Formula  Symmetry  Case  Theory  Remark  Result
rhombohedral CaC$_{6}$  -  -  r²SCAN+rVV10  -  density of states within about 0.4 eV of the Fermi level 0.185 states/eV per atom
Pd$_{5}$Ag$_{2}$Te  I4mm  Br$_\text{Te}$, 1 in 4  r²SCAN  -  density of states within about 0.4 eV of the Fermi level 0.458 states/eV per atom
Pt8PdAl2  P-1  -  GGA-PBEsol  -  density of states within about 0.4 eV of the Fermi level 0.724 states/eV per atom
NiCu$_{3}$Al  Cm  -  WC  -  density of states within about 0.4 eV of the Fermi level 0.601 states/eV per atom; spin polarisation near the Fermi level -9.53 %; largest spin moment on one atom 0.148 μB
Mg$_{5}$Pd$_{4}$In$_{4}$  P-1  V$_\text{Pd}^{0}$, 26-atom cell  r²SCAN  -  density of states within about 0.4 eV of the Fermi level 0.274 states/eV per atom
CrAl3  I4/mmm  Mo substituting for Cr, 1 in 8  LDA  -  density of states within about 0.4 eV of the Fermi level 0.476 states/eV per atom; spin polarisation near the Fermi level 1.11 %; net spin moment of the cell 0.708 μB; largest spin moment on one atom 1.823 μB
Sm3AlC  Pm-3m  neutral C vacancy, 40-atom cell  HSE  -  density of states within about 0.4 eV of the Fermi level 0.631 states/eV per atom; spin polarisation near the Fermi level 6.40 %; net spin moment of the cell 130.9 μB; largest spin moment on one atom 5.625 μB
ordered TaPd$_{9}$In$_{1.5}$Ga$_{0.5}$  I4/mmm  -  GGA-PBEsol  -  density of states within about 0.4 eV of the Fermi level 0.434 states/eV per atom; energy of mixing from TaPd9Ga2 and TaPd9In2 in the I4/mmm structure 5.461 meV/atom
WP2  C2/m  Sn substituting for W, 1 in 12  HSE03  -  density of states within about 0.4 eV of the Fermi level 0.288 states/eV per atom
CrCo$_{4}$Ga$_{3}$  P4/mmm  Sn$_\text{Ga}$ (14-fold site), 8.33% Sn  GGA-PBEsol  -  density of states within about 0.4 eV of the Fermi level 0.707 states/eV per atom; net spin moment of the cell 14.6 μB; largest spin moment on one atom 1.570 μB
SrCa$_{2}$In$_{2}$Ge  Cmcm  V$_\text{Ge}^{0}$, 36-atom cell  GGA-PBEsol  -  density of states within about 0.4 eV of the Fermi level 0.528 states/eV per atom
V2CrMn  Fm-3m  neutral N interstitial, 32-atom cell  GGA-PBEsol  -  density of states within about 0.4 eV of the Fermi level 0.676 states/eV per atom
tetragonal Cr$_{2}$B  -  O$_\text{B}$, 12.5% O  LDA  -  density of states within about 0.4 eV of the Fermi level 0.881 states/eV per atom
r-TiAl$_{2}$  -  Sn$_\text{Ti}$, 1 in 8  r²SCAN+SOC  -  density of states within about 0.4 eV of the Fermi level 0.489 states/eV per atom
Sc$_{4}$Pt$_{2}$NiZn  R-3m  -  HSE  -  density of states within about 0.4 eV of the Fermi level 0.498 states/eV per atom
BaPtBi$_{3}$  P1  Cs$_\text{Ba}$, 1 in 6  r²SCAN  -  density of states within about 0.4 eV of the Fermi level 0.479 states/eV per atom
V$_{2}$FeIr$_{9}$  P4/mmm  Fe$_\text{V}^{0}$, 48-atom cell  r²SCAN  not the ground state  density of states within about 0.4 eV of the Fermi level 0.672 states/eV per atom; spin polarisation near the Fermi level 15.44 %; net spin moment of the cell 19.3 μB; largest spin moment on one atom 3.370 μB
W$_{4}$C$_{3}$  R-3m  -  MS-B86bl  -  density of states within about 0.4 eV of the Fermi level 0.487 states/eV per atom
La$_{2}$RhPdGe$_{4}$  Pm  V$_\text{La}^{0}$ (next to 10 Ge, 4 Pd and 1 Rh), 32-atom cell  HISS  -  density of states within about 0.4 eV of the Fermi level 0.371 states/eV per atom
Ge$_{2}$SiC  R3m  S$_\text{C}$, 25% S  LDA  -  density of states within about 0.4 eV of the Fermi level 0.194 states/eV per atom
La4AgGa  P4/mcc  Ba substituting for La, 1 in 16  GGA-PBEsol  -  density of states within about 0.4 eV of the Fermi level 1.232 states/eV per atom
Hf3SiC  Cmcm  neutral C vacancy, 30-atom cell  HSE  -  density of states within about 0.4 eV of the Fermi level 0.411 states/eV per atom
IrGe$_{4}$  C2/c  Ir$_\text{i}^{0}$, 30-atom cell  optB86b-vdW  doubtful: the cells may differ in a second way, such as a distortion that only some of them made, so their differences needn't come from the stated change  density of states within about 0.4 eV of the Fermi level 0.254 states/eV per atom
LaYP$_{2}$  R-3m  V$_\text{La}^{0}$, 28-atom cell  HSE  -  density of states within about 0.4 eV of the Fermi level 0.337 states/eV per atom